First-principles data

Q: What does r2SCAN give for BAlN2 (No. 29) (+3% equibiaxial strain in (001))?
A: The volume is 8.1 Å³ per atom.

Q: What does r2SCAN give for Yb6O6SeS2 (No. 162) (remark: 4f levels left out)?
A: The shear modulus (Hill average) is 77.10 GPa, the Young's modulus (Hill average) is 194.9 GPa, the elastic constant C11 is 233.1 GPa, the elastic constant C12 is 99.04 GPa and the elastic constant C13 is 84.90 GPa.

Task: estimate the HSE12s result for Mo2GaC (No. 166).
Answer: density of states within about 0.2 eV of the Fermi level 0.811 states/eV per atom and mean Fermi velocity 4.335 10⁵ m/s

Task: estimate the LDA result for Mn2MoN (No. 166) (remark: not the ground state).
Answer: density of states within about 0.2 eV of the Fermi level 1.023 states/eV per atom, mean Fermi velocity 2.841 10⁵ m/s, spin polarisation near the Fermi level 7.21 % and largest spin moment on one atom 1.227 μB

Task: estimate the HSE06 result for ordered Cd0.4Zn0.6Se (No. 119) (+3.6% equibiaxial strain in (001)).
Answer: volume 26.0 Å³ per atom

Task: estimate the v2-sregTM result for MnPt7 (I4/mmm).
Answer: density of states within about 0.2 eV of the Fermi level 1.008 states/eV per atom, spin polarisation near the Fermi level 19.85 % and largest spin moment on one atom 3.839 μB

Task: estimate the rVV10 result for ordered As2Se0.5S0.5 (No. 164).
Answer: volume 22.7 Å³ per atom

Q: What does r2SCAN give for Mn4Fe2PtNi3 (No. 99) (remark: doubtful: it relaxed to a cell whose proportions differ from the given one's by over 8%)?
A: The volume is 12.9 Å³ per atom.

Q: What does vdW-DF3-opt2 give for ordered Sc3As2Te0.5S0.5 (No. 12)?
A: The density of states within about 0.4 eV of the Fermi level is 0.366 states/eV per atom.

Q: What does LDA give for Ru3Ge (No. 225)?
A: The formation energy is 0.22 eV per atom.

Q: What does LDA give for HgGaCl4 (No. 2) (uniaxial strain ∥ [100]: +2.4%)?
A: The volume is 23.9 Å³ per atom.

Task: estimate the r2SCAN+D3(BJ) result for NbSnS2Se2 (No. 12) (applied [010]–[001] shear of +1.5%).
Answer: calculated band gap 0.00 eV

Q: What does HSE06 give for CaCdTi4O8 (No. 38)?
A: The volume is 10.6 Å³ per atom.

Q: What does r2SCAN give for Cu3NbSe4 (No. 121)?
A: The volume is 21.8 Å³ per atom.

Task: estimate the OFR2 result for RuCu8 (No. 139) (remark: doubtful: it includes the strain energy of another functional's geometry).
Answer: formation energy 0.14 eV per atom

Q: What does PBE give for schreibersite (Fe2NiP)?
A: The magnetic moment is 0.94 μB per atom.